{"compound": "Ba2OsP2", "space_group": "#139", "system": "pressure: 2 GPa", "method": "DFT-r2SCAN", "calculated band-gap energy [eV]": 0.0}
{"compound": "Na3MnCl5", "space_group": "I4/mcm", "method": "HISS", "calculated band-gap energy [eV]": 5.6}